Crystal & Symmetry & Functional & Remark & Energy of mixing ΔE$_{mix}$ (reference states: CsBeCl$_{3}$ and CsBeBr$_{3}$, both in space group Cmc21) [meV atom⁻¹] \\
\hline
Cs2Be2Br5Cl & Cm & MS2 & doubtful: it includes the strain energy of another functional's geometry & 0.824 \\